DFT results

compound; space group; theory; result
Ag2HgF6; P-1; r2SCAN+rVV10; "mean Bader charge (Ag) 1.27 e; mean Bader charge (Hg) 1.36 e; mean Bader charge (F) -0.65 e"
Sr2Ir3PtSi4; P-4m2; r²SCAN; "mean Bader charge (Sr) 1.38 e; mean Bader charge (Ir) -1.72 e; mean Bader charge (Pt) -1.19 e; mean Bader charge (Si) 0.90 e"
Sr2GaGeN; P21/m; r²SCAN; "mean Bader charge (Sr) 1.43 e; mean Bader charge (Ga) 0.30 e; mean Bader charge (Ge) -1.34 e; mean Bader charge (N) -1.81 e"
SrAl4O7; Pmn2_1; r²SCAN; "mean Bader charge (Sr) 1.71 e; mean Bader charge (Al) 2.56 e; mean Bader charge (O) -1.71 e"